| crystal | symmetry | case | theory | remark | result | experimental value |
|---|---|---|---|---|---|---|
| YPb$_{2}$SbO$_{6}$ | Fm$\bar{3}$m | - | hybrid DFT (HSE06) | - | ΔE$_{f}$ -1.9 eV atom⁻¹ | - |
| C$_{16}$H$_{11}$ClO | P1 | +1% biaxial strain in (001), no Poisson relaxation | HSE06+D3(BJ) | - | theoretical minimum direct band gap 3.083 eV; reciprocal of the direction-averaged inverse hole effective mass 2.775 m_0 | - |
| AuLaTe$_{2}$ | Pc | - | optPBE-vdW | - | ΔE$_{f}$ -0.9 eV atom⁻¹ | - |
| MnPt7 | R-3m | - | PET-OMat-S (machine-learned potential) | - | V/N 15 Å3/atom | - |
| Mg$_{2}$Cd$_{6}$Se$_{5}$Te$_{3}$ | P3m1 | - | DFT-PBEsol | doubtful: the gap is so narrow that the bands may be inverted | reciprocal of the direction-averaged inverse hole effective mass 0.205 m_0 | - |
| magnesium gallate (MgGa$_{2}$O$_{4}$) | R3m | - | hybrid DFT (HSE06) | doubtful: it includes the strain energy of another functional's geometry | ΔE$_{f}$ -2.3 eV atom⁻¹ | - |
| fcc platinum | - | - | DFT (LDA) | - | DOS near E$_{F}$ (about ±0.2 eV) 1.780 states/eV per atom; average v$_{F}$ 4.411 10⁵ m/s | - |
| HgCu$_{2}$GeSeS$_{2}$Te | Cm | - | PET-OMAD-S (machine-learned potential) | - | Voigt–Reuss–Hill shear modulus 21.50 GPa; modulus of elasticity (Hill average) 57.94 GPa; polycrystalline Poisson's ratio ν (Hill average) 0.347; polycrystalline longitudinal elastic wave velocity v$_{l}$ 3.828 km/s; transverse wave speed c$_{T}$ in a polycrystalline solid 1.853 km/s; θ$_{D}$ from elastic constants 220.5 K | - |
| Al$_{2}$CuPt$_{2}$MnTi$_{2}$ | P$\bar{4}$m2 | - | PBEsol+SOC | - | theoretical band gap E$_{g}$ 0.0 eV | - |
| tetragonal BTO | P4mm | - | DD-RSH-CAM | - | theoretical band gap E$_{g}$ 4.4 eV | band gap 3.3 eV (perovskite, approximate) |
| PdRuHf$_{2}$P$_{2}$ | I$\bar{4}$2d | - | hybrid DFT (HSE06) | - | theoretical minimum direct band gap 1.435 eV | - |
| SnNa$_{2}$S$_{2}$Te | Imm2 | with the lattice vectors of Ag$_{2}$SnS$_{2}$Te | DFT-PBEsol | doubtful | reciprocal of the direction-averaged inverse hole effective mass 1.758 m_0 | - |
| LiAlSe2 | Aem2 | - | TASK | - | E$_{onset}$ (α = 10 μm⁻¹) 5.180 eV; reflectance (589 nm) 12.00 %; real part of the complex refractive index at 589 nm 2.060; absorption index k at 589 nm 0.000; real part of the complex refractive index at 193 nm 2.887; absorption index k at 193 nm 0.944 | - |
| WGeO$_{4}$ | P4/mmm | - | DFT-PBEsol | - | V/N 10 Å3/atom | - |
| delafossite CuLaO$_{2}$ | R$\bar{3}$m | -1.6% biaxial strain parallel to (10$\bar{1}$0) | hybrid DFT (HSE06) | - | theoretical band gap E$_{g}$ 3.7 eV | - |
| Sc$_{2}$Se | P6$_{3}$mc | - | MS-B86bl | - | ΔE$_{f}$ -1.0 eV atom⁻¹ | - |
| Pt$_{2}$Mo$_{2}$Se$_{5}$Te$_{3}$ | Pm | with the lattice vectors of Hf$_{2}$Pt$_{2}$Se$_{5}$Te$_{3}$ | rev-vdW-DF2 | - | magnetic moment per atom 0.1 μB/atom | - |
| Li2MnSnSe4 | I-4 | +1.5% (110) biaxial strain | PBEsol+DMFT | - | theoretical band gap E$_{g}$ 1.9 eV | unstrained Li2MnSnSe4 (orthorhombic): band gap 2.03 eV |
| C6H23N3NiO7Se | P-1 | - | rVV10 | - | magnetic moment per atom 0.0 μB/atom | - |
| β-chromium(II) diphosphate | - | - | DFT-PBEsol | - | ΔE$_{f}$ -2.0 eV atom⁻¹ | - |
| PdIrRu$_{4}$Ge$_{2}$ | P$\bar{4}$m2 | - | SevenNet-l3i5 (machine-learned potential) | - | V/N 14 Å3/atom | - |
| TaAg$_{3}$SSe$_{3}$ | R3m | - | DFT-PBEsol | - | lowest optical-branch frequency at the BZ center (negative for an imaginary mode) 43.27 cm⁻¹ | - |
| AuMo$_{4}$GeC$_{2}$ | P$\bar{6}$m2 | - | MACE-MPA-0 (machine-learned potential) | - | Voigt–Reuss–Hill shear modulus 68.34 GPa; modulus of elasticity (Hill average) 182.7 GPa; c$_{11}$ 275.0 GPa; c$_{12}$ 130.2 GPa; c$_{13}$ 153.1 GPa; c$_{33}$ 257.8 GPa | - |
| Nb2Co7 | C2/m | - | DFT-PBEsol | - | shortest bond length from Co to its first coordination sphere 2.253 angstrom; largest Co–ligand distance in the first coordination shell 2.734 angstrom | - |
| In2TiTe3 | P21/m | - | r2SCAN+rVV10 | - | V/N 29 Å3/atom | - |
| W$_{6}$Si$_{3}$C$_{2}$N | P2 | -0.5% biaxial strain parallel to (001) | DFT (r2SCAN) | - | DOS near E$_{F}$ (about ±0.4 eV) 0.446 states/eV per atom | - |
| InYOS$_{2}$ | P4/nmm | - | DFT-PBEsol | without LO-TO splitting | top zone-centre optical mode 526 cm⁻¹ | - |
| In$_{2}$Ag$_{2}$S$_{3}$Te | C2 | - | hybrid DFT (HSE06) | - | theoretical band gap E$_{g}$ 1.4 eV | - |
| BaCaGeS4 | P2_1/m | -3% [100] uniaxial strain, lateral dimensions fixed | DFT-PBEsol | - | reciprocal of the direction-averaged inverse hole effective mass 0.618 m_0; E$_{strained}$ − E$_{unstrained}$ 5.560 meV/atom; tension-positive uniaxial stress -2.299 GPa | - |
| Ge$_{2}$HfSe$_{2}$Te$_{2}$ | C2/m | - | DFT (LDA) | doubtful: it includes the strain energy of another functional's geometry | ΔE$_{f}$ -0.3 eV atom⁻¹ | - |
| SnFe$_{3}$Ge | R$\bar{3}$m | spin-parallel state | AM05 | - | V/N 14 Å3/atom | - |
| CdKPS$_{4}$ | I$\bar{4}$ | - | hybrid DFT (HSE06) | - | ρ$_{calc}$ 2.432 g/cc; mean distance to the closest neighbouring atom 2.262 angstrom; cell length a 6.838 angstrom; c-axis length 9.074 angstrom; avg. NN distance at the K site (4 neighbors) 3.056 angstrom | - |